First-principles data

1. SrPt4As6 in C2/c, monoclinic: DFT-r2SCAN volume 19.8 Å³ per atom